Simulation summary

orthorhombic ordered Sn0.5Ge0.5 in Amm2, -1.5% uniaxial strain along [100], other dimensions held
functional: GFN1-xTB (tight binding)
E_strained − E_unstrained: 1.751 meV atom⁻¹
σ (uniaxial, tension positive): -1.802 GPa

LaNi12B6 in R-3m
functional: PBEsol
E_form: -0.4 eV atom⁻¹

orthorhombic CH4N2O in P21212, at 1 GPa
functional: HSE06+D3(BJ)
lowest zone-center optical phonon frequency (negative if imaginary): 105.5 cm⁻¹

trigonal InB2NAs2 in P3m1
functional: PET-OMat-S (machine-learned potential)
mean atomic volume: 15 Å³ per atom

In3Al2BSb6 in P3m1
functional: PBEsol
E_form: 0.1 eV atom⁻¹

tetragonal Ni4Pt5Rh in P4/mmm
functional: SOGGA
magnetic moment: 0.4 Bohr magnetons per atom

tetragonal Bi3O4Br in P4/mmm
functional: HSE06
calculated minimum vertical band gap: 2.668 eV
mh* (harmonic average over directions): 3.233 m₀

triclinic Sn2Mg2PAs3 in P1
functional: PBEsol+D3(BJ)
calculated VBM–CBM gap: 0.7 eV